| Compound | Space group | Method | Calculated energy gap [eV] |
|---|---|---|---|
| ScSeO3Cl | P2_1/m, monoclinic | DD-r2SCANH | 6.98 |